1. Ir(111), with a quarter layer of O in fcc hollows (2×2), surface Ir atom (bonded to O and 9 Ir, and to W of the adsorbate; 1.1 Å below the adsorbate-free surface's top heavy atom; one of 2 alike) beside reacted W(CO)6 (split into C4O4W (on Ir and O) and 2 × CO (on Ir)), coverage 0.98 per nm²: r2SCAN+rVV10 (remark: other products may be lower) bond distance R(Ir–O) 2.03 Å, d_min(Ir–Ir) 2.62 Å, largest bond length d(Ir–Ir) 2.85 Å, r(Ir_surf–W_ads) 2.95 Å